| compound | space group | theory | E_f [eV atom⁻¹] | expt. |
|---|---|---|---|---|
| high-temperature BaGeO3 | - | HSE06 | -2.36 | - |
| Ga2Al5IrO12 | P-1 | HSE06 | -2.51 | - |
| CaMgMo6Se8 | P-1 | r2SCAN | -0.87 | - |
| BaCuSi4O10 | P4/ncc | r2SCAN+U | -2.91 | - |
| Mg3WO6 | Ia-3 | HSE06 | -2.55 | - |
| Cs2CuSc3Se6 | P321 | r2SCAN+rVV10 | -1.65 | - |
| TmCu3I3Cl3 | C2/m | r2SCAN | -1.17 | - |
| SrNi7Al8 | P4/mmm | r2SCAN | -0.54 | - |
| Ni5GeSb | Cmcm | r2SCAN | -0.14 | - |
| TaW2C | P4/nmm | r2SCAN | -0.28 | - |
| Sr-åkermanite (Sr2MgSi2O7) | - | r2SCAN | -3.25 | formation enthalpy -921.74 kcal/mol (298 K) |
| AgMg4V3O12 | I-42d | r2SCAN | -2.64 | - |
| La16CuAu23Al7I | P1 | r2SCAN | -0.85 | - |
| Th2Pa2O9 | P-3m1 | r2SCAN | -4.00 | - |
| Y2Pd | I4/mmm | r2SCAN | -0.56 | - |
| LiMg2AlTeSe3 | P-3m1 | r2SCAN+rVV10 | -1.21 | - |
| Cd2ZnSe3 | Pnma | r2SCAN+rVV10 | -0.72 | - |
| In2P3N7 | Cmc21 | r2SCAN | -0.24 | - |
| NaMnFeO4 | Pmmn | r2SCAN | -1.89 | - |
| Cs2CuNbTe4 | Fddd | r2SCANh | -0.88 | - |
| Mn7O8 | Fm-3m | HSE06 | -1.88 | - |
| Zn15In2O18 | Amm2 | r2SCAN | -1.56 | - |
| NbPd2 | Immm | r2SCAN | -0.44 | - |
| Ca2RuO6 | P42/mnm | r2SCAN | -1.76 | - |
| Ta8W | I4/mmm | r2SCAN+rVV10 | -0.02 | - |
| Tl23Cu8MoIBr47 | P1 | r2SCAN+U+rVV10 | -0.73 | - |
| OsIr3Al5 | I4mm | r2SCAN | -0.86 | - |
| Zr5AgGa3 | P63/mcm | r2SCAN | -0.48 | - |
| LiAl2SbTe2 | I-4m2 | HSE06+D3 | -0.57 | - |
| Zr4W3Re5 | R-3m | r2SCAN | -0.31 | - |
| Tm2YSiO5N | Cc | r2SCAN | -3.39 | - |
| TaNb2C2 | R-3m | r2SCAN | -0.65 | - |